DFT results

Calculations on the gas-phase reaction Rh(iPr-amd)3 → Rh(iPr-amd)2 + iPr-amd (iPr-amd: N,N'-diisopropylacetamidinato) with a collision-limit estimate on ωB97M(2)//PBE0-D3(BJ) (remark: not checked against measurements) yield a log10 of an upper bound on the high-pressure rate constant in s⁻¹ (300 °C) of -2.7 and a log10 of an upper bound on the high-pressure rate constant in s⁻¹ (400 °C) of 1.2.
With r2SCAN+rVV10, we obtain for one Sr atom on a free-standing 1H-WS2 sheet with a WS3 vacancy complex cut from the top side, three S neighbours of the missing W being absent (adsorbed state for incidence from below) a Bader charge of Sr of 1.56 e, a Hirshfeld moment of Sr of 0.00 μB, a net spin moment of 0.0 μB, a shortest Sr-S distance of 2.89 Å and a shortest Sr-W distance of 3.35 Å.
With PBE0-D3(BJ)//ωB97X-D3(BJ), we obtain for the reactant complex of the gas-phase ligand exchange Rh(Me-amd)(CO)2 + Zn(C2H5)2 → Rh(C2H5)(CO)2 + Zn(Me-amd)(C2H5) (singlet; Me-amd: N,N'-dimethylacetamidinate) (remark: not checked against measurements) an enthalpy at 298 K relative to the separated reactants of -42.5 kJ/mol.
With r2SCAN+rVV10, we obtain for the reaction 1/2 Cl2(g) → Cl(surface) on Cl-adsorbed Co(0001) (θ = 1.6 Cl/nm², initially adsorbate-free surface) (0.63 nm² surface cell) (remark: this method missed its lab check) a mean reaction energy (from zero up to this coverage) of -2.69 eV.
With r2SCAN+rVV10, we obtain for a shorted capacitor of wurtzite Al0.67Sc0.33N (0001) between Ti-ended TiN(111) electrodes (8 cation planes thick, ordered alloy with zigzag chains of the rarer cation, rock-salt TiN strained to fit the film, abrupt single-domain model, polarized from bottom to top, with one added N atom in the layer of cation plane 3 from the bottom, one per 55 Å², neutral cell, planes counted from the interface that the polarization points away from) (remark: not checked against measurements; the electrode is strained by up to 5.6%) a density of states at the Fermi level in cation plane 7 of 0.0071 per eV per cation and a density of states at the Fermi level in cation plane 8 of 0.025 per eV per cation.
With ωB97X-D3(BJ), we obtain for the ligand-exchange pathway from WH2Cl3 + BH3 to WH3Cl2 + BH2Cl in the gas phase a W-H distance (new bond in the first product) of 1.68 Å, a W-H Mayer bond order (new bond in the first product) of 0.91 and a Hirshfeld charge on the W in the first product of 0.41 e.
With r2SCAN on r2SCAN+rVV10 geometries, we obtain for a C atom (bonded to H, O and 2 C) of intact adsorbed iPrOH on GaN(10-10) (clean surface) (coverage = 1.01/nm2) (remark: at best metastable, as a reacted form is lower) a Bader charge of C (ground state) of 0.48 e, a Bader charge of C (with the core hole, counting its charge) of -0.59 e and an adsorbate's gain of Bader electrons with the core hole (which overstates the charge transfer) of 0.17.
With r2SCAN, we obtain for an In atom (with a share of the trapped electrons; neighbours O at 2.16, 2.20, 2.28 and 2.30 Å; nearest metal Zn at 2.80 Å; 1.94 Å from the defect) at an O vacancy (charge 0; the missing O was bonded to 2 In and 2 Zn; nearest metals Zn at 1.5 Å, In at 1.9 Å, In at 2.0 Å, Zn at 2.9 Å and Zn at 3.5 Å) in amorphous In-Ga-Zn oxide (In:Ga:Zn = 5:1:3) (remark: not checked against measurements; a learned potential made the glass; the structure isn't a minimum in HSE06; with the core hole its sign may differ) an initial-state In 1s binding-energy shift (relative to its element's mean in the defect-free film) of 0.46 eV and an initial-state In 1s binding-energy shift (relative to the same atom without the defect) of 0.22 eV.